At the r2SCAN+SOC level, the (100) surface of Sr2Ca2Bi2S in I4/mmm (5.2 Å film) (remark: doubtful: it includes the strain energy of another functional's geometry) shows a surface energy of 0.48 J/m².

According to r2SCAN, a Sr2SnSb2(1 0 0) slab in No. 127 (16.4 Å film) has a surface energy of 0.34 J/m².

At the PBEsol level, a Ruddlesden-Popper Ba2ZrO4(1 0 0) slab (6.3 Å film) shows a surface energy of 0.97 J/m².

At the r2SCAN level, the (110) surface of Ag2In3Bi in Fmm2 (7.4 Å film) shows a surface energy of 0.44 J/m².

According to PBEsol, the (110) surface of ZrRhCuIn in F-43m (9.1 Å film) has a surface energy of 1.61 J/m².

At the HSE06 level, a Cd3Zn2Se2Te3(0 1 0) slab in No. 44 (8.7 Å film) shows a surface energy of 0.25 J/m².

At the PET-OMat-S (machine-learned potential) level, an YbAuIn(10-10) slab in No. 189 (6.7 Å film) shows a surface energy of 1.08 J/m².

At the PET-OMat-S (machine-learned potential) level, a Co2Ni(1 1 0) slab in No. 139 (5.2 Å film) shows a surface energy of 2.55 J/m².